r2SCAN+SOC run on Ti2PBi (#194), (11-20) slab, 7.3 Å thick finished: work function φ = 4.22 eV
MACE-MPA-0 (machine-learned potential) run on La4Cd2Zn2Sb3PO4 (#42) finished: volume per atom = 21.6 Å3/atom
PET-OMat-S (machine-learned potential) run on Ru4Zn2GaGe (#123), neutral V_{Ga} defect, 32-atom supercell, referenced to the pure elements finished: defect formation energy = 3.61 eV
HSE run on Ca3ZnAl3Ge2 (#189), neutral V_{Ca} defect, 27-atom supercell, referenced to the pure elements (remark: doubtful: it includes the strain energy of another functional's geometry) finished: defect formation energy = 2.34 eV
PET-MAD-S 1.6 (machine-learned potential) run on Ca4Mg3 (#148), neutral Ca_{i} defect, in the calcium-rich limit, using a cell of 28 atoms finished: defect formation energy = 1.28 eV
r²SCAN run on Sn3Te (P4/mmm), S substituting for Te, 1 in 8 finished: a-axis lattice constant = 4.379 Å, c lattice constant = 6.216 Å, mean dopant–neighbour distance over the 6 closest atoms = 3.006 Å, volumetric strain based on volume per atom = -0.681 %
PET-OMat-S (machine-learned potential) run on ordered RhIn0.2Al0.8 (#123) finished: elastic stiffness constant C44 = 82.88 GPa, VRH Poisson's ratio = 0.294, longitudinal acoustic velocity (polycrystalline average) = 5.774 km s⁻¹, polycrystalline shear wave velocity = 3.118 km s⁻¹, elastic-constant Debye temperature T_D = 427.6 K
HSE run on CdZn2S2Se (#186), (10-10) slab, 3.4 Å thick finished: average nearest-neighbor distance = 2.311 Å, slab thickness between the outermost nuclei = 2.256 Å, smallest interatomic separation = 2.252 Å
GGA-PBEsol run on Mo2GaC MAX phase (#194), Na_{Mo} defect, site fraction 1/16 finished: energy of substitution = 1.55 eV
GGA-PBEsol run on Rb2Al2Se3S (#1) finished: VRH Poisson's ratio = 0.287, longitudinal acoustic velocity (polycrystalline average) = 2.771 km s⁻¹, polycrystalline shear wave velocity = 1.515 km s⁻¹, elastic-constant Debye temperature T_D = 161.5 K
PET-OMAD-S (machine-learned potential) run on YInSnBr6 (P312) (remark: without LO-TO splitting) finished: highest-frequency Γ mode without LO–TO splitting = 184 cm⁻¹
LDA run on PtPbBi6I12 (#148), Te_{I} defect (3-fold site), site fraction 1/24 (remark: doubtful: it includes the strain energy of another functional's geometry) finished: energy of substitution = 1.16 eV
HSE12 run on Hf2NbS3Te3 (#156), neutral Hf_{i} defect, 36-atom simulation cell finished: near-Fermi-level density of states (DOS, window half-width ≈ 0.4 eV) = 0.196 states/eV per atom
GGA-PBEsol run on Ti4TaRu3Al2 (#99), neutral Ru_{Al} defect (next to 4 Al, 2 Ru and 8 Ti), 40-atom simulation cell finished: near-Fermi-level density of states (DOS, window half-width ≈ 0.4 eV) = 0.771 states/eV per atom
LDA run on MgScAu2, film, in (110) orientation,, approximately 9 Å thick finished: calculated energy band gap = 0.00 eV
GGA-PBEsol run on MnFeB2 (#38) finished: near-Fermi-level density of states (DOS, window half-width ≈ 0.2 eV) = 0.561 states/eV per atom, mean Fermi velocity ⟨v_F⟩ = 2.919 10⁵ m/s, spin polarisation near the Fermi level = -30.18 %, modulus of rigidity (Hill average) = 182.0 GPa, Young's modulus (Voigt–Reuss–Hill average) = 452.1 GPa, maximum atom-resolved spin moment = 1.594 μ_B